Calculated properties

Q: What does LDA give for Ga_Hg in ordered Hg0.2Zn0.8Te in I-4 (substituted fraction x = 1/4) (remark: doubtful: it includes the strain energy of another functional's geometry)?
A: The substitution energy is 0.31 eV.

Task: estimate the GGA-PBE result for Sn_Ga (site 4 of 4) in Ga4Al4P3As5 in Pm (substituted fraction x = 1/8) (remark: doubtful: it includes the strain energy of another functional's geometry).
Answer: substitution energy 1.39 eV

Task: estimate the GGA-PBEsol result for P_C in 3C-silicon carbide in F-43m (substituted fraction x = 1/27).
Answer: substitution energy 2.01 eV

Q: What does GGA-PBE give for Mn substituting for Co (site 1 of 3) in RuCo5Al6 in P4/mmm (1 in 10)?
A: The substitution energy is 0.97 eV.

Task: estimate the r²SCAN result for Ag_Mg in Li7Mg in P-6m2 (substituted fraction x = 1/6).
Answer: substitution energy -0.23 eV

Q: What does PBE+D3 give for Zn substituting for Ga in InGaS2 in R3m (1 in 7)?
A: The substitution energy is 0.46 eV.

Q: What does WC give for P_O (site 4 of 4) in MgTa2O6 (magnesium tantalate) in Pmn21 (substituted fraction x = 1/24) (remark: doubtful: it includes the strain energy of another functional's geometry)?
A: The substitution energy is 7.08 eV.

Task: estimate the revPBE result for Pt_Cu in WMoCuAl5 in P4/mmm (substituted fraction x = 1/4) (remark: doubtful: it includes the strain energy of another functional's geometry).
Answer: substitution energy -0.08 eV

Task: estimate the GGA-PBEsol result for Sn_As in famatinite-type Cu3AsSe4 (substituted fraction x = 1/4).
Answer: substitution energy -1.07 eV

Q: What does SevenNet-l3i5 (machine-learned potential) give for O_F in InH2F in P4/mmm (substituted fraction x = 1/8)?
A: The substitution energy is 3.64 eV.

Task: estimate the r²SCAN result for C_N in delta-tungsten mononitride (substituted fraction x = 1/18).
Answer: substitution energy -0.57 eV

Q: What does vdW-DF-cx give for Ba_Sr in cubic STO in Pm-3m (substituted fraction x = 1/8) (remark: doubtful: it includes the strain energy of another functional's geometry)?
A: The substitution energy is 0.22 eV.

Q: What does r²SCAN give for Ge_Al in Al (aluminum) in I4/mmm (substituted fraction x = 1/36)?
A: The substitution energy is 0.62 eV.

Q: What does LDA give for Sb_Te in trigonal tellurium (substituted fraction x = 1/27) (remark: doubtful: it includes the strain energy of another functional's geometry)?
A: The substitution energy is -0.13 eV.

Q: What does vdW-DF-cx give for Hf_Zr in ordered Zr0.25Ti0.75Si in Pm (substituted fraction x = 1/4) (remark: doubtful: it includes the strain energy of another functional's geometry)?
A: The substitution energy is 0.21 eV.

Task: estimate the optB88-vdW result for Sr_Y (site 3 of 3) in Y3Sc2InN6 in P3m1 (substituted fraction x = 1/9) (remark: doubtful: it includes the strain energy of another functional's geometry).
Answer: substitution energy 3.37 eV

Q: What does PBE+D3(BJ) give for As substituting for Se (site 5 of 5) in Nb4S3Se5 in P3m1 (1 in 15)?
A: The substitution energy is 1.47 eV.

Task: estimate the GGA-PBEsol result for Li_Zn in Cu2ZnSnS4 (CZTS) in I-4 (substituted fraction x = 1/4).
Answer: substitution energy -0.54 eV

Q: What does TPSS give for Sb_Ge in HfGeO4 (hafnium germanate) in Cmmm (at a (010) biaxial strain of -0.8% (ordered structure's axes), site fraction 1/4) (remark: doubtful: it includes the strain energy of another functional's geometry)?
A: The substitution energy is 1.91 eV.

Q: What does GGA-PBE give for O_C in rock-salt niobium monocarbide (substituted fraction x = 1/16) (remark: doubtful: it includes the strain energy of another functional's geometry)?
A: The substitution energy is -2.98 eV.

Task: estimate the GGA-PBEsol result for Bi_Sn in SnSi2O6 in C2 (substituted fraction x = 1/4).
Answer: substitution energy 2.44 eV

Task: estimate the SCAN result for vanadium on the tantalum site in TaNb2WRu2 in P4mm (substituted fraction x = 1/4) (remark: doubtful: it includes the strain energy of another functional's geometry).
Answer: substitution energy 0.27 eV

Task: estimate the GGA-PBEsol result for Pb_Bi in Ag3Bi in Pm-3m (substituted fraction x = 1/8) (remark: doubtful: it includes the strain energy of another functional's geometry).
Answer: substitution energy 0.10 eV

Task: estimate the revPBE result for Pb_Ti (site 2 of 2) in Ti2HfCN2 in Imm2 (substituted fraction x = 1/10) (remark: doubtful: it includes the strain energy of another functional's geometry).
Answer: substitution energy 7.84 eV

Task: estimate the r²SCAN result for La substituting for Lu (13-fold site) in Lu8Te in P-62m (1 in 24).
Answer: substitution energy 0.32 eV

Task: estimate the GGA-PBE result for P_S in lautite (CuAsS) (substituted fraction x = 1/8).
Answer: substitution energy 0.56 eV

Task: estimate the r2SCAN+rVV10 result for Sn_In in In3ScAl2N6 in P31m (substituted fraction x = 1/9).
Answer: substitution energy 1.11 eV

Q: What does GGA-PBE give for Cd_In (next to 3 As and 1 Sb) in In2Ga2As3Sb in Pm (substituted fraction x = 1/8) (remark: doubtful)?
A: The substitution energy is 0.42 eV.

Task: estimate the GGA-PBEsol result for C_N in ordered Ga0.25Al0.75N in P-43m (substituted fraction x = 1/16).
Answer: substitution energy 4.84 eV

Task: estimate the rVV10 result for Br_S (next to 2 Si) in ordered Sn0.5Si0.5S2 in P-4m2 (substituted fraction x = 1/16) (remark: doubtful).
Answer: substitution energy 0.70 eV

Q: What does rev-vdW-DF2 give for Sn_Sb (site 2 of 2) in GeBi2Sb2Te7 in P3m1 (substituted fraction x = 1/6)?
A: The substitution energy is -0.10 eV.

Task: estimate the SCAN result for In_Sb in cubic Ti3Sb (substituted fraction x = 1/8) (remark: doubtful: it includes the strain energy of another functional's geometry).
Answer: substitution energy 0.88 eV